Calculated properties

With r²SCAN, we obtain for the (110) surface of Nb6CP2 in C2/m (9.5 Å film) a surface energy per unit area of 2.73 J/m^2.
Calculations on the neutral Y vacancy (next to 2 Al and 6 Zn) in AlY4Zn3 in Pmmm (32-atom supercell, elemental reference states) with SG4 (remark: doubtful: it includes the strain energy of another functional's geometry) yield an E_form of 2.02 eV.
With HSE06, we obtain for the neutral Ca vacancy in CaMg11Pd in C2/m (52-atom supercell, elemental reference states) (remark: doubtful: it includes the strain energy of another functional's geometry) an E_form of 2.17 eV.
Calculations on Ba2PdSe (11-20) in R-3m (slab thickness = 4.6 Å) with r²SCAN yield a valence band maximum below the vacuum level of 3.41 eV.
With optPBE-vdW, we obtain for Pb3SnO in Pm-3m a volume of 26.7 A^3/atom.
With HSE06, we obtain for the neutral Mo vacancy in Ge3Mo4V in C2/c (32-atom host supercell) a D(E) averaged from about 0.4 eV below to about 0.4 eV above E_F of 0.464 states/eV per atom.
Calculations on the neutral In vacancy in ordered Sc0.25In0.5Al0.25N in Amm2 (32-atom host supercell) with r²SCAN yield a mean radial displacement of the defect's first coordination shell (positive outward) of 0.158 Å and a largest displacement magnitude among host-lattice atoms of 0.291 Å.
Calculations on a Pb-on-Zr substitution (site 1 of 4) in HfMoN6Zr4 in P3m1 (1 of 16 replaced) with r²SCAN yield a lattice constant a of 3.131 Å, a cell parameter along the c axis of 16.65 Å, a mean dopant–neighbour distance over the 6 closest atoms of 2.501 Å and an atomic volume change ΔΩ/Ω_0 of 1.470 %.